Computed values

Task: estimate the r²SCAN result for Na2LiRh3S6 (R-3).
Answer: hole conductivity effective mass (directional harmonic mean) 1.362 m0, Voigt–Reuss–Hill shear modulus 40.53 GPa, modulus of elasticity (Hill average) 103.1 GPa, mixing energy relative to LiRhS$_{2}$ and NaRhS$_{2}$ in the P$\bar{3}$m1 structure 11.74 meV/atom, Poisson's ratio (Hill) 0.272 and isotropic aggregate V$_{P}$ 5.386 km/s

Q: What does GGA-PBEsol give for neutral Mo on the Nb site (site 4 of 5) in Ta-Nb-Mo compound TaNb$_{14}$Mo (P4/mmm) (32-atom cell, chemical potentials of the pure elements)?
A: The E$_{f}$ is -0.25 eV.

Task: estimate the GGA-PBEsol result for a (110)-oriented surface of Co-Pd-Zn compound CoPdZn$_{2}$ (P4/mmm) (4.1 Å thick film).
Answer: magnetic moment 0.31 μB per atom

Task: estimate the LDA result for the gallium aluminum arsenide Ga$_{2}$AlAs$_{3}$ (Cc).
Answer: calculated VBM–CBM gap 0.75 eV

Task: estimate the HSE result for Br_Se (site 2 of 2) in Pb3SSeTe (P3m1) (substitution level 1/6) (remark: doubtful: it includes the strain energy of another functional's geometry).
Answer: substitution energy 0.29 eV

Task: estimate the vdW-DF-cx result for HfPd14Ag (P4/mmm).
Answer: DOS within ~0.4 eV of E$_{F}$ 1.158 states/eV per atom

Task: estimate the rVV10 result for a freestanding sheet of ordered SnS$_{0.5}$Se$_{1.5}$ (Cm) (2 monolayers).
Answer: calculated lowest direct bandgap 0.719 eV

Q: What does r²SCAN give for a freestanding sheet of zirconium tantalum sulfide Zr$_{4}$TaS$_{10}$ (C2/m) (2 monolayers)?
A: The DOS within ~0.2 eV of E$_{F}$ is 0.276 states/eV per atom.